DFT results

- DyZnGa (P6<sub>3</sub>mc): DFT (r2SCAN) ρ(300 K) for 8 nm × 8 nm wire from r2SCAN 47.8 μΩ-cm